perovskite NaVF3: calculated and measured properties

Curie-Weiss temperature
- calculated, r²SCAN+U: -14 K
- lab: -59 K (distorted perovskite, magnetic susceptibility)